Simulation summary

- amorphous In-Zn oxide (In:Zn = 2:1), Zn atom (bonded to 4 O; 2.45 Å from the defect) at interstitial H (charge +1; as a hydroxyl; nearest metals Zn at 2.4 Å, Zn at 2.5 Å, In at 2.6 Å, In at 2.7 Å and In at 2.9 Å): LAK on r²SCAN geometries (remark: such values missed their lab check; a learned potential made the glass) quadrupole coupling C_Q of ⁶⁷Zn 18.4 MHz
- InGaZnO₄ in a low-density amorphous state at 5.53 g/cm³, Zn atom (bonded to 4 O at 1.94 to 2.04 Å) (the 2nd highest in coupling of 3 such), pristine structure from quench run 1: HSE06 on r²SCAN geometries (remark: such values missed their lab check; a learned potential made the glass) quadrupole coupling C_Q of ⁶⁷Zn 13.0 MHz
- non-crystalline In–Ga–Zn oxide with [In]:[Ga]:[Zn] = 5:1:6, Zn atom (bonded to 4 O at 1.93 to 2.02 Å), pristine structure from quench run 2: r²SCAN with semicore states (remark: such values missed their lab check; a learned potential made the glass) quadrupole coupling C_Q of ⁶⁷Zn 19.0 MHz
- amorphous In-Ga-Zn oxide (In:Ga:Zn = 1:2:1), Zn atom (bonded to 5 O at 2.01 to 2.10 Å), defect-free, quenched sample 3: LAK on r²SCAN geometries (remark: such values missed their lab check; a learned potential made the glass) quadrupole coupling C_Q of ⁶⁷Zn 18.1 MHz
- amorphous oxide of In and Zn in the atomic ratio 1:3, Zn atom (bonded to 4 O at 1.93 to 2.08 Å), pristine structure from quench run 3: r²SCAN with semicore states (remark: such values missed their lab check; a learned potential made the glass) quadrupole coupling C_Q of ⁶⁷Zn 17.5 MHz
- non-crystalline In–Ga–Zn oxide with [In]:[Ga]:[Zn] = 1:1:2, Zn atom (bonded to 4 O at 1.96 to 2.08 Å), pristine structure from quench run 1: r2SCAN (remark: such values missed their lab check; a learned potential made the glass) quadrupole coupling C_Q of ⁶⁷Zn -13.3 MHz, field-gradient asymmetry η 0.67
- amorphous oxide of In and Zn in the atomic ratio 1:5, Zn atom (bonded to 4 O at 1.92 to 2.13 Å) (the lower in coupling of 2 such), pristine structure from quench run 2: LAK on r²SCAN geometries (remark: such values missed their lab check; a learned potential made the glass) quadrupole coupling C_Q of ⁶⁷Zn -19.1 MHz
- amorphous In-Zn oxide (In:Zn = 1:1), Zn atom (bonded to 4 O; to 5 O without the defect; 2.64 Å from the defect) at an O vacancy (charge 0; the missing O was bonded to 1 In and 3 Zn; nearest metals In at 1.7 Å, Zn at 1.7 Å, Zn at 1.7 Å, Zn at 2.6 Å and Zn at 3.3 Å): r2SCAN (remark: such values missed their lab check; a learned potential made the glass) quadrupole coupling C_Q of ⁶⁷Zn 22.0 MHz, field-gradient asymmetry η 0.37
- amorphous In-Zn oxide (In:Zn = 5:1), Zn atom (bonded to 4 O at 1.89 to 2.08 Å), defect-free, quenched sample 1: r2SCAN (remark: such values missed their lab check; a learned potential made the glass) quadrupole coupling C_Q of ⁶⁷Zn -17.1 MHz, field-gradient asymmetry η 0.52
- non-crystalline In–Ga–Zn oxide with [In]:[Ga]:[Zn] = 2:1:3, Zn atom (bonded to 4 O; 2.33 Å from the defect) at interstitial H (charge +1; as a hydroxyl; nearest metals Zn at 2.3 Å, In at 2.3 Å, Zn at 2.4 Å, Ga at 2.7 Å and Zn at 3.0 Å): LAK on r²SCAN geometries (remark: such values missed their lab check; a learned potential made the glass) quadrupole coupling C_Q of ⁶⁷Zn -14.1 MHz
- amorphous In-Ga-Zn oxide (In:Ga:Zn = 1:3:6), Zn atom (bonded to 4 O; 3.89 Å from the defect) at an O vacancy (charge +2; the missing O was bonded to 1 In, 1 Ga and 1 Zn; nearest metals Ga at 2.3 Å, Zn at 2.4 Å, In at 2.5 Å, Ga at 2.7 Å and Zn at 3.2 Å): HSE06 on r²SCAN geometries (remark: such values missed their lab check; a learned potential made the glass) quadrupole coupling C_Q of ⁶⁷Zn 13.3 MHz
- non-crystalline In–Ga–Zn oxide with [In]:[Ga]:[Zn] = 5:1:3, Zn atom (bonded to 5 O; 3.06 Å from the defect) at interstitial H (charge -1; as H on metal; nearest metals In at 1.9 Å, In at 2.1 Å, Ga at 2.2 Å, Zn at 3.0 Å and Zn at 3.1 Å): LAK on r²SCAN geometries (remark: such values missed their lab check; a learned potential made the glass; usually not the lowest form at this charge) quadrupole coupling C_Q of ⁶⁷Zn 12.8 MHz
- non-crystalline In–Ga–Zn oxide with [In]:[Ga]:[Zn] = 1:1:4, Zn atom (bonded to 4 O; 3.76 Å from the defect) at an O vacancy holding two H (charge +2; as one H on metal and a hydroxyl; the missing O was bonded to 4 Zn; nearest metals Zn at 2.0 Å, Zn at 2.3 Å, Zn at 2.3 Å, Zn at 2.3 Å and Zn at 3.5 Å): r2SCAN (remark: such values missed their lab check; a learned potential made the glass) quadrupole coupling C_Q of ⁶⁷Zn -11.4 MHz, field-gradient asymmetry η 0.79
- amorphous oxide of Ga and Zn in the atomic ratio 1:2, Zn atom (neighbours O at 1.91, 1.92, 1.98 and 2.31 Å; nearest metal Ga at 2.78 Å; 2.52 Å from the defect) at an O vacancy (charge +2; the missing O was bonded to 1 Ga and 2 Zn; nearest metals Zn at 2.5 Å, Zn at 2.5 Å, Ga at 2.9 Å, Ga at 3.1 Å and Ga at 3.4 Å): LAK on r²SCAN geometries (remark: such values missed their lab check; a learned potential made the glass; includes a lasting rearrangement of the glass) quadrupole coupling C_Q of ⁶⁷Zn 55.2 MHz, field-gradient asymmetry η 0.20
- amorphous oxide of Ga and Zn in the atomic ratio 1:5, Zn atom (bonded to 4 O at 1.93 to 2.06 Å) (the higher in coupling of 2 such), pristine structure from quench run 1: LAK on r²SCAN geometries (remark: such values missed their lab check; a learned potential made the glass) quadrupole coupling C_Q of ⁶⁷Zn 21.2 MHz
- amorphous In-Ga-Zn oxide (In:Ga:Zn = 3:1:2), Zn atom (bonded to 4 O; 2.62 Å from the defect) at interstitial H (charge -1; as a hydroxyl; nearest metals Zn at 2.5 Å, Ga at 2.6 Å, Zn at 2.6 Å, Zn at 2.6 Å and In at 2.7 Å): LAK on r²SCAN geometries (remark: such values missed their lab check; a learned potential made the glass; it may ionize in a larger cell; metals trap two of the electrons, and in HSE06 such forms are almost never as stable as charge +1; includes a lasting rearrangement of the glass) quadrupole coupling C_Q of ⁶⁷Zn 17.0 MHz